Simulation summary

orthorhombic perovskite lanthanum yttriate by HSE → mean atomic volume 15 Å3/atom